[scalar-relativistic CCSD(T)] neutral Zn atom interacting with a neutral Br atom in vacuum, b = 0 trajectory on the lowest electronic state found, as a function of relative translational energy (remark: not checked against measurements): distance of closest approach r0 at E = 1000 eV = 0.589 Å, distance of closest approach r0 at E = 3000 eV = 0.4093 Å
[scalar-relativistic r2SCAN] neutral K atom interacting with a neutral Br atom in vacuum, b = 0 trajectory on the lowest electronic state found, as a function of relative translational energy (remark: not checked against measurements): distance of closest approach r0 at E = 1000 eV = 0.536 Å, distance of closest approach r0 at E = 3000 eV = 0.3647 Å
[scalar-relativistic Hartree-Fock] neutral Si atom interacting with a neutral K atom in vacuum, b = 0 trajectory on the lowest electronic state found, as a function of relative translational energy (remark: not checked against measurements): distance of closest approach r0 at E = 1 eV = 2.266 Å, distance of closest approach r0 at E = 3 eV = 2.049 Å, distance of closest approach r0 at E = 10 eV = 1.607 Å, distance of closest approach r0 at E = 30 eV = 1.272 Å, distance of closest approach r0 at E = 100 eV = 0.962 Å, distance of closest approach r0 at E = 300 eV = 0.664 Å
[scalar-relativistic ωB97M-V] neutral Ne atom interacting with a neutral Ga atom in vacuum, b = 0 trajectory on the lowest electronic state found, as a function of relative translational energy (remark: not checked against measurements): distance of closest approach r0 at E = 1 eV = 1.956 Å, distance of closest approach r0 at E = 3 eV = 1.644 Å, distance of closest approach r0 at E = 10 eV = 1.339 Å, distance of closest approach r0 at E = 30 eV = 1.100 Å, distance of closest approach r0 at E = 100 eV = 0.859 Å, distance of closest approach r0 at E = 300 eV = 0.634 Å
[scalar-relativistic r2SCAN] neutral Na atom interacting with a neutral Y atom in vacuum, b = 0 trajectory on the lowest electronic state found, as a function of relative translational energy (remark: not checked against measurements): distance of closest approach r0 at E = 1000 eV = 0.4807 Å, distance of closest approach r0 at E = 3000 eV = 0.3134 Å
[scalar-relativistic CCSD(T)] neutral Si atom interacting with a neutral Ni atom in vacuum, b = 0 trajectory on the lowest electronic state found, as a function of relative translational energy (remark: not checked against measurements): distance of closest approach r0 at E = 1 eV = 1.530 Å, distance of closest approach r0 at E = 3 eV = 1.459 Å, distance of closest approach r0 at E = 10 eV = 1.307 Å, distance of closest approach r0 at E = 30 eV = 1.106 Å, distance of closest approach r0 at E = 300 eV = 0.675 Å, distance of closest approach r0 at E = 1000 eV = 0.4572 Å
[scalar-relativistic Hartree-Fock] an isolated pair of neutral Al and Ni atoms, lowest electronic state found, head-on collision, by centre-of-mass energy (remark: not checked against measurements): distance of closest approach r0 at E = 3000 eV = 0.296 Å
[scalar-relativistic LDA] an isolated pair of neutral N and Rb atoms, lowest electronic state found, head-on collision, by centre-of-mass energy (remark: not checked against measurements): distance of closest approach r0 at E = 1 eV = 1.642 Å, distance of closest approach r0 at E = 3 eV = 1.469 Å, distance of closest approach r0 at E = 10 eV = 1.258 Å, distance of closest approach r0 at E = 30 eV = 1.057 Å, distance of closest approach r0 at E = 100 eV = 0.833 Å, distance of closest approach r0 at E = 300 eV = 0.618 Å
[scalar-relativistic ωB97M-V] neutral P atom interacting with a neutral Os atom in vacuum, b = 0 trajectory on the lowest electronic state found, as a function of relative translational energy (remark: not checked against measurements): distance of closest approach r0 at E = 1000 eV = 0.577 Å, distance of closest approach r0 at E = 3000 eV = 0.4062 Å
[scalar-relativistic ωB97M-V] an isolated pair of neutral As and Cs atoms, lowest electronic state found, head-on collision, by centre-of-mass energy (remark: not checked against measurements): distance of closest approach r0 at E = 1000 eV = 0.675 Å, distance of closest approach r0 at E = 3000 eV = 0.4749 Å
[scalar-relativistic CCSD(T)] an isolated pair of neutral Al and Ti atoms, lowest electronic state found, head-on collision, by centre-of-mass energy (remark: not checked against measurements): distance of closest approach r0 at E = 1 eV = 1.971 Å, distance of closest approach r0 at E = 3 eV = 1.756 Å, distance of closest approach r0 at E = 10 eV = 1.465 Å, distance of closest approach r0 at E = 100 eV = 0.922 Å, distance of closest approach r0 at E = 300 eV = 0.650 Å, distance of closest approach r0 at E = 1000 eV = 0.4283 Å
[scalar-relativistic PBE0] an isolated pair of neutral Hg and Pb atoms, lowest electronic state found, head-on collision, by centre-of-mass energy (remark: not checked against measurements): distance of closest approach r0 at E = 300 eV = 1.074 Å, distance of closest approach r0 at E = 1000 eV = 0.813 Å, distance of closest approach r0 at E = 3000 eV = 0.608 Å
[scalar-relativistic r2SCAN] neutral Fe atom interacting with a neutral Te atom in vacuum, b = 0 trajectory on the lowest electronic state found, as a function of relative translational energy (remark: not checked against measurements): distance of closest approach r0 at E = 1 eV = 1.826 Å, distance of closest approach r0 at E = 3 eV = 1.748 Å, distance of closest approach r0 at E = 10 eV = 1.590 Å, distance of closest approach r0 at E = 30 eV = 1.376 Å, distance of closest approach r0 at E = 100 eV = 1.105 Å, distance of closest approach r0 at E = 300 eV = 0.862 Å
[scalar-relativistic ωB97M-V] neutral H atom interacting with a neutral Co atom in vacuum, b = 0 trajectory on the lowest electronic state found, as a function of relative translational energy (remark: not checked against measurements): distance of closest approach r0 at E = 1 eV = 1.032 Å, distance of closest approach r0 at E = 3 eV = 0.953 Å, distance of closest approach r0 at E = 10 eV = 0.791 Å, distance of closest approach r0 at E = 30 eV = 0.609 Å, distance of closest approach r0 at E = 100 eV = 0.4226 Å, distance of closest approach r0 at E = 300 eV = 0.2818 Å
[scalar-relativistic ωB97M-V] neutral As atom interacting with a neutral Sn atom in vacuum, b = 0 trajectory on the lowest electronic state found, as a function of relative translational energy (remark: not checked against measurements): distance of closest approach r0 at E = 1 eV = 1.881 Å, distance of closest approach r0 at E = 3 eV = 1.796 Å, distance of closest approach r0 at E = 10 eV = 1.625 Å, distance of closest approach r0 at E = 30 eV = 1.404 Å, distance of closest approach r0 at E = 100 eV = 1.132 Å, distance of closest approach r0 at E = 300 eV = 0.900 Å
[scalar-relativistic Hartree-Fock] neutral He atom interacting with a neutral W atom in vacuum, b = 0 trajectory on the lowest electronic state found, as a function of relative translational energy (remark: not checked against measurements; lacks spin-orbit coupling, which matters here): distance of closest approach r0 at E = 1 eV = 1.873 Å, distance of closest approach r0 at E = 3 eV = 1.505 Å, distance of closest approach r0 at E = 10 eV = 1.197 Å, distance of closest approach r0 at E = 30 eV = 0.937 Å, distance of closest approach r0 at E = 100 eV = 0.672 Å
[scalar-relativistic ωB97M-V] an isolated pair of neutral C and Xe atoms, lowest electronic state found, head-on collision, by centre-of-mass energy (remark: not checked against measurements): distance of closest approach r0 at E = 1 eV = 1.935 Å, distance of closest approach r0 at E = 3 eV = 1.710 Å, distance of closest approach r0 at E = 10 eV = 1.447 Å, distance of closest approach r0 at E = 30 eV = 1.202 Å, distance of closest approach r0 at E = 100 eV = 0.920 Å, distance of closest approach r0 at E = 300 eV = 0.662 Å
[scalar-relativistic Hartree-Fock] an isolated pair of neutral Ba and W atoms, lowest electronic state found, head-on collision, by centre-of-mass energy (remark: not checked against measurements; lacks spin-orbit coupling, which matters here): distance of closest approach r0 at E = 3 eV = 2.318 Å, distance of closest approach r0 at E = 10 eV = 1.899 Å, distance of closest approach r0 at E = 30 eV = 1.598 Å, distance of closest approach r0 at E = 100 eV = 1.290 Å
[scalar-relativistic Hartree-Fock] neutral Fe atom interacting with a neutral Ir atom in vacuum, b = 0 trajectory on the lowest electronic state found, as a function of relative translational energy (remark: not checked against measurements): distance of closest approach r0 at E = 300 eV = 0.856 Å, distance of closest approach r0 at E = 1000 eV = 0.646 Å, distance of closest approach r0 at E = 3000 eV = 0.4693 Å
[scalar-relativistic CCSD(T)] an isolated pair of neutral Na and Ba atoms, lowest electronic state found, head-on collision, by centre-of-mass energy (remark: not checked against measurements; less sure, as one determinant describes the pair poorly): distance of closest approach r0 at E = 1 eV = 2.743 Å, distance of closest approach r0 at E = 3 eV = 2.218 Å
[scalar-relativistic CCSD(T)] neutral As atom interacting with a neutral W atom in vacuum, b = 0 trajectory on the lowest electronic state found, as a function of relative translational energy (remark: not checked against measurements; lacks spin-orbit coupling, which matters here): distance of closest approach r0 at E = 1 eV = 1.791 Å, distance of closest approach r0 at E = 3 eV = 1.729 Å, distance of closest approach r0 at E = 10 eV = 1.596 Å, distance of closest approach r0 at E = 30 eV = 1.401 Å
[scalar-relativistic ωB97M-V] homonuclear pair of neutral aluminum atoms in isolation, b = 0 trajectory on the lowest electronic state found, as a function of relative translational energy (remark: not checked against measurements): distance of closest approach r0 at E = 1000 eV = 0.367 Å, distance of closest approach r0 at E = 3000 eV = 0.2257 Å
[scalar-relativistic ωB97M-V] neutral Ne atom interacting with a neutral Se atom in vacuum, b = 0 trajectory on the lowest electronic state found, as a function of relative translational energy (remark: not checked against measurements): distance of closest approach r0 at E = 1000 eV = 0.440 Å, distance of closest approach r0 at E = 3000 eV = 0.2888 Å
[scalar-relativistic Hartree-Fock] neutral Ga atom interacting with a neutral Bi atom in vacuum, b = 0 trajectory on the lowest electronic state found, as a function of relative translational energy (remark: not checked against measurements; lacks spin-orbit coupling, which matters here): distance of closest approach r0 at E = 1 eV = 2.220 Å, distance of closest approach r0 at E = 3 eV = 2.021 Å, distance of closest approach r0 at E = 10 eV = 1.736 Å, distance of closest approach r0 at E = 30 eV = 1.456 Å, distance of closest approach r0 at E = 100 eV = 1.171 Å
[scalar-relativistic r2SCAN] neutral Sc atom interacting with a neutral Rh atom in vacuum, b = 0 trajectory on the lowest electronic state found, as a function of relative translational energy (remark: not checked against measurements): distance of closest approach r0 at E = 1 eV = 1.520 Å, distance of closest approach r0 at E = 3 eV = 1.477 Å, distance of closest approach r0 at E = 10 eV = 1.376 Å, distance of closest approach r0 at E = 30 eV = 1.223 Å, distance of closest approach r0 at E = 100 eV = 1.005 Å, distance of closest approach r0 at E = 300 eV = 0.800 Å
[scalar-relativistic PBE0] neutral Sc atom interacting with a neutral Zn atom in vacuum, b = 0 trajectory on the lowest electronic state found, as a function of relative translational energy (remark: not checked against measurements): distance of closest approach r0 at E = 1000 eV = 0.518 Å, distance of closest approach r0 at E = 3000 eV = 0.3535 Å
[scalar-relativistic r2SCAN] neutral Ca atom interacting with a neutral Bi atom in vacuum, b = 0 trajectory on the lowest electronic state found, as a function of relative translational energy (remark: not checked against measurements): distance of closest approach r0 at E = 300 eV = 0.904 Å, distance of closest approach r0 at E = 1000 eV = 0.649 Å, distance of closest approach r0 at E = 3000 eV = 0.4562 Å
[scalar-relativistic CCSD(T)] neutral H atom interacting with a neutral He atom in vacuum, b = 0 trajectory on the lowest electronic state found, as a function of relative translational energy (remark: not checked against measurements): distance of closest approach r0 at E = 1 eV = 1.246 Å, distance of closest approach r0 at E = 3 eV = 0.857 Å, distance of closest approach r0 at E = 10 eV = 0.4783 Å, distance of closest approach r0 at E = 30 eV = 0.2844 Å, distance of closest approach r0 at E = 100 eV = 0.1502 Å, distance of closest approach r0 at E = 300 eV = 0.0712 Å
[scalar-relativistic PBE0] neutral P atom interacting with a neutral Sn atom in vacuum, b = 0 trajectory on the lowest electronic state found, as a function of relative translational energy (remark: not checked against measurements): distance of closest approach r0 at E = 1 eV = 1.791 Å, distance of closest approach r0 at E = 3 eV = 1.713 Å, distance of closest approach r0 at E = 10 eV = 1.551 Å, distance of closest approach r0 at E = 30 eV = 1.326 Å, distance of closest approach r0 at E = 100 eV = 1.037 Å, distance of closest approach r0 at E = 300 eV = 0.800 Å
[scalar-relativistic r2SCAN] an isolated pair of neutral Ar and Lu atoms, lowest electronic state found, head-on collision, by centre-of-mass energy (remark: not checked against measurements): distance of closest approach r0 at E = 1000 eV = 0.589 Å, distance of closest approach r0 at E = 3000 eV = 0.4189 Å
[scalar-relativistic MP2] neutral Al atom interacting with a neutral I atom in vacuum, b = 0 trajectory on the lowest electronic state found, as a function of relative translational energy (remark: not checked against measurements): distance of closest approach r0 at E = 1 eV = 1.850 Å, distance of closest approach r0 at E = 3 eV = 1.775 Å, distance of closest approach r0 at E = 10 eV = 1.609 Å, distance of closest approach r0 at E = 30 eV = 1.369 Å, distance of closest approach r0 at E = 100 eV = 1.049 Å, distance of closest approach r0 at E = 300 eV = 0.795 Å
[scalar-relativistic Hartree-Fock] neutral Ne atom interacting with a neutral Kr atom in vacuum, b = 0 trajectory on the lowest electronic state found, as a function of relative translational energy (remark: the same calculation in r2SCAN missed its lab check on noble gases' repulsion below 80 eV): distance of closest approach r0 at E = 1 eV = 2.253 Å, distance of closest approach r0 at E = 3 eV = 1.944 Å, distance of closest approach r0 at E = 10 eV = 1.589 Å, distance of closest approach r0 at E = 30 eV = 1.229 Å, distance of closest approach r0 at E = 100 eV = 0.900 Å, distance of closest approach r0 at E = 300 eV = 0.677 Å